Calculated properties

rev-vdW-DF2 predicts that splitting of cyclo[CH(SiI)CHCHCHCH]* into cyclopentadienyl* and SiI* on C54-type TiSi₂(111) with Si termination has a TS Si···C distance (bond cleavage) of 3.06 angstrom, a magnitude of the imaginary frequency at the transition state in the rigid-slab approximation of 28 cm-1, a total net Bader charge of the adsorbed species in the TS geometry of -0.75 e and a change in forward activation energy on including zero-point energy of -0.03 eV.